formula  symmetry  system  theory  remark  (4+/3+) charge transition level above the VBM [eV]  (4+/3+) charge transition level below the CBM [eV]  (0/1-) charge transition level above the VBM [eV]  (0/1-) charge transition level below the CBM [eV]
HfO2  Pca21, No. 29  substitutional N on the O site (N(O)), on the 4a site with 3 Hf + 1 O neighbours at a mean 2.21 Å  DD-RSH-CAM  this method missed its lab check  1.58  5.53  3.10  4.01